* F₄H₄HgO(0001) surface (P3̄m1): band alignment in G0W0 (on r²SCAN's bands) ionisation energy by G0W0 14.40 eV, electron affinity by G0W0 at the most stable face 9.57 eV
* GaAsO4 (C2221), (110) surface: band alignment in G0W0 (on r²SCAN's bands) (remark: about 0.4 eV more on a face of like energy) ionisation energy by G0W0 10.90 eV, electron affinity by G0W0 at the most stable face 4.19 eV
* AgAu₁₁Be₆O₂₄(201) surface (C2/m): band alignment in G0W0 (on r²SCAN's bands) ionisation energy by G0W0 9.13 eV, electron affinity by G0W0 at the most stable face 6.60 eV
* Al₄Sb₂Te₃(110) surface (Imm2): band alignment in G0W0 (on r²SCAN's bands) ionisation energy by G0W0 5.93 eV, electron affinity by G0W0 at the most stable face 3.89 eV
* GaInO₆Te(110) surface (P4₂nm): band alignment in G0W0 (on r²SCAN's bands) (remark: about 0.7 eV more on a face of like energy) ionisation energy by G0W0 9.48 eV, electron affinity by G0W0 at the most stable face 6.21 eV
* Ba₂LiMg₄O₂₄P₄TlW₂(001) surface (C2): band alignment in G0W0 (on r²SCAN's bands) ionisation energy by G0W0 11.07 eV, electron affinity by G0W0 at the most stable face 6.25 eV
* Bi₂GeS₄(0001) surface (R3̄m): band alignment in G0W0 (on r²SCAN's bands) ionisation energy by G0W0 6.58 eV, electron affinity by G0W0 at the most stable face 5.36 eV
* GaIO₆Zn(110) surface (P4₂nm): band alignment in G0W0 (on r²SCAN's bands) ionisation energy by G0W0 10.16 eV, electron affinity by G0W0 at the most stable face 7.27 eV
* Ba₂STe(101̄4) surface (R3̄m): band alignment in G0W0 (on r²SCAN's bands) ionisation energy by G0W0 5.38 eV, electron affinity by G0W0 at the most stable face 2.30 eV
* GaNdO₄Sr(100) surface (Pna2₁), against: CdTe: G₀W₀@r²SCAN, with the vacuum from r²SCAN (remark: 4f levels left out) ionisation energy by G0W0 5.86 eV, electron affinity by G0W0 -0.24 eV
* Cs₂Sr₂Te₃(0001) surface (R3̄m): band alignment in G0W0 (on r²SCAN's bands) ionisation energy by G0W0 2.50 eV, electron affinity by G0W0 -0.58 eV
* As₃Ho₂O₁₂Tl(130) surface (Fddd): band alignment in G0W0 (on r²SCAN's bands) (remark: 4f levels left out) ionisation energy by G0W0 9.71 eV, electron affinity by G0W0 at the most stable face 4.83 eV
* PtBr2F2 (C2/c), (100) surface: band alignment in G0W0 (on r²SCAN's bands) ionisation energy by G0W0 8.48 eV, electron affinity by G0W0 at the most stable face 5.36 eV
* BiCaO₁₃Si₃Y₃(0001) surface (P3̄): G₀W₀@r²SCAN, with the vacuum from r²SCAN ionisation energy by G0W0 7.26 eV, electron affinity by G0W0 0.92 eV
* As₄Be₂SiSn(110) surface (I4̄): band alignment in G0W0 (on r²SCAN's bands) ionisation energy by G0W0 5.89 eV, electron affinity by G0W0 at the most stable face 4.36 eV
* Ca₂Cd₅Cl₂H₂Hg₅O₁₂(0001) surface (R3m): band alignment in G0W0 (on r²SCAN's bands) ionisation energy by G0W0 9.41 eV, electron affinity by G0W0 6.31 eV
* ClF₂In(010) surface (Cmcm): band alignment in G0W0 (on r²SCAN's bands) ionisation energy by G0W0 10.57 eV, electron affinity by G0W0 at the most stable face 5.24 eV
* AsNbO₅(001) surface (P4/n): band alignment in G0W0 (on r²SCAN's bands) ionisation energy by G0W0 10.74 eV, electron affinity by G0W0 at the most stable face 5.39 eV
* cadmium silicon phosphide chalcopyrite(110) surface: G₀W₀@r²SCAN, with the vacuum from r²SCAN ionisation energy by G0W0 6.22 eV, electron affinity by G0W0 4.05 eV
* LaNaTe₂(0001) surface (R3̄m): band alignment in G0W0 (on r²SCAN's bands) (remark: about 1.2 eV more on a face of like energy) ionisation energy by G0W0 4.59 eV, electron affinity by G0W0 at the most stable face 2.17 eV
* Cs3SnF5 (Ibam), (010) surface: G₀W₀@r²SCAN, with the vacuum from r²SCAN ionisation energy by G0W0 6.09 eV, electron affinity by G0W0 1.36 eV
* double perovskite La₂MgO₆Zr(010) surface, against: GaAs: G₀W₀@r²SCAN, with the vacuum from r²SCAN ionisation energy by G0W0 7.42 eV, electron affinity by G0W0 0.26 eV
* AlGe₂LiSe₄(010) surface (P2₁/c), against: water: band alignment in G0W0 (on r²SCAN's bands) ionisation energy by G0W0 6.36 eV, electron affinity by G0W0 3.71 eV, margin for making hydrogen at pH 7 by G0W0 0.32 eV, margin for making oxygen at pH 7 by G0W0 1.11 eV, limiting margin for splitting neutral water by G0W0 at the most stable face 0.32 eV
* Cd4BeS5 (I-4), (132) surface: band alignment in G0W0 (on r²SCAN's bands) ionisation energy by G0W0 7.34 eV, electron affinity by G0W0 4.39 eV
* U2B2O8(SeO3) (P-1), (100) surface: band alignment in G0W0 (on r²SCAN's bands) ionisation energy by G0W0 8.56 eV, electron affinity by G0W0 at the most stable face 3.36 eV
* KLaTe2 (R-3m), (10-14) surface: band alignment in G0W0 (on r²SCAN's bands) (remark: about 0.5 eV less on a face of like energy) ionisation energy by G0W0 5.66 eV, electron affinity by G0W0 at the most stable face 2.99 eV
* Ba3SrTi4O12 (I4mm), (310) surface: band alignment in G0W0 (on r²SCAN's bands) (remark: a learned potential puts a cut that couldn't be used 0.13 J/m² lower) ionisation energy by G0W0 6.63 eV, electron affinity by G0W0 at the most stable face 3.08 eV
* GeO₆PbTe(112̄0) surface (P312): band alignment in G0W0 (on r²SCAN's bands) ionisation energy by G0W0 8.14 eV, electron affinity by G0W0 3.86 eV